{"compound": "one F atom replacing one O atom in a-InGaZnO₄ cooled at a rate of 270 K ps⁻¹", "system": "charge -1, as a fluoride ion, with two electrons trapped near it, with F bonded to Ga at 1.90 Å, In at 2.32 Å, In at 2.45 Å", "method": "DFT-r2SCAN", "remark": "a learned potential made the glass; in a larger cell the conduction band may take its electrons", "harmonic frequency of the defect's highest localized mode with the host clamped [cm^-1]": 406, "Bader charge on that F atom [e]": -0.80}